First-principles data

crystal & symmetry & functional & result & observed \\
\hline
B2 AgLa & - & r2SCAN & formation energy -0.3 eV per atom & - \\
TlGa4As3S2 & P-4m2 & r²SCAN+rVV10 & volume 23 Å³ per atom & - \\
tetragonal ZrDySb & I4/mmm & r²SCAN+rVV10 & volume 25 Å³ per atom & - \\
rock-salt zinc sulfide & Fm$\bar{3}$m & PBE & density 4.87 g/cm³; energy above competing phases 320 meV/atom; cohesive energy 2.59 eV/atom; states at Fermi level 0.13 per eV per atom & ZnS (phase not stated): density 4.09 g/cm³ (298 K, CVD); ZnS (zinc blende, F-43m): cohesive energy 609 kJ/mol \\